Calculated properties

1. reaction of Ti(NH2)3I with NH3 to form Ti(NH2)4 and HI in the gas phase: collision-limit rate theory on PW6B95-D3(BJ)//ωB97X-D3(BJ) (remark: the same calculation in ωB97M-V missed its lab check on rates; no saddle was found, and the real rate may be far lower) upper bound on log10 k_HPL at 100 °C (k in cm³/molecule/s) -22.7, upper bound on log10 k_HPL at 200 °C (k in cm³/molecule/s) -19.8, upper bound on log10 k_HPL at 300 °C (k in cm³/molecule/s) -17.8, upper bound on log10 k_HPL at 400 °C (k in cm³/molecule/s) -16.4
2. Ti2AlC in P63/mmc, MAX-phase structure, in tension along [10-10], other stresses relaxed: RPBE (remark: past the first instability in r2SCAN) true stress σ at a tensile strain of 15% 25.4 GPa, true stress σ at a tensile strain of 17.5% 26.4 GPa, true stress σ at a tensile strain of 20% 26.7 GPa, true stress σ at a tensile strain of 22.5% 26.3 GPa, true stress σ at a tensile strain of 25% 25.0 GPa
3. zinc-blende ZnS in F-43m, zinc–sulfur divacancy (v(Zn)–v(S)), charge -2, atom: Zn with 4 S at 2.26 to 2.38 Å, 3.7 Å from the defect: DFT-r2SCAN net Bader charge on Zn in the ground state 0.92 e, change in Zn Bader charge relative to the perfect crystal -0.02 e
4. InP(110) (clean surface), reaction NH3(g) → NH2* + H* (dissociative adsorption; NH2 goes to the In atom and H to the P atom) at two bonded surface atoms (bare In and bare P), lateral cell size 1.47 nm²: r2SCAN+rVV10 d_N–In (newly formed bond, final state) 2.23 Å, d_H–P (newly formed bond, final state) 1.42 Å
5. bulk diffusion of Si in Cu: DFT-r2SCAN (remark: this method missed its lab check) ΔE_sub of Si relative to the most stable Si state there 0.00 eV, energy of the Si–vacancy complex on Cu sites above the most stable Si configuration there 1.04 eV
6. otherwise H-passivated (110) surface of Ge, band of the symmetric B-H stretch of BH2 bonded to two Ge (one mode per cell) at the reacting site after the step B2H6(g) → BH3* + BH3(g) (at two bonded surface atoms (bare Ge and bare Ge)), A_cell = 1.4 nm²: r2SCAN+rVV10 (remark: not checked against measurements; the product may have lower forms) infrared intensity per cell for polarization perpendicular to the surface 20 km/mol
7. moly disilicide (MoSi2) in I4/mmm, (001) cleavage with O occupying interstitial sites on the fracture plane, C11b structure, 2.44 O per nm² or 1 per 4 primitive cells of the plane, neutral cell, cut between atomic planes 1.33 Å apart, with Si outermost on both sides, with O in the crystal before cleaving: DFT-r2SCAN q_Bader(O) -1.66 e, minimum O-Si distance 1.78 Å, out-of-plane expansion at the sheet 0.15 Å
8. HfO2/SiO2 bilayer on (001)-oriented Si0.5Ge0.5 epitaxially strained to the Si lattice, Si dangling bond (backed by one Ge, one O and one Si) with added OH (charge 0; 0.2 Å into the amorphous SiO2 from the Si0.5Ge0.5/SiO2 interface at the channel's upper face; nearest its centre are O at 0.5 Å, H at 1.0 Å and Si at 1.3 Å) in a stack: PBEsol on HSE06 geometries (remark: atoms' shifts narrowly missed their lab check; one small model of the interface; the alloy is an ordered stand-in) defect-induced initial-state ΔEB(O 1s) for one atom at a distance of 3.7 Å from the defect center -0.02 eV, initial-state contribution to the defect-induced Si 2p binding-energy shift ΔEB of an individual atom 4.0 Å from the defect center (algebraically lower of 2 distinct shifts at that distance) -0.02 eV, defect-induced initial-state Si 2p binding-energy shift for one atom 4.0 Å from the defect center (higher-valued of 2 site types at that distance) 0.05 eV, defect-induced initial-state ΔEB(Si 2p) for one atom at a distance of 4.1 Å from the defect center -0.02 eV, defect-induced initial-state ΔEB(O 1s) for one atom at a distance of 4.4 Å from the defect center 0.09 eV, defect-induced initial-state ΔEB(Ge 2p) for one atom at a distance of 4.7 Å from the defect center -0.01 eV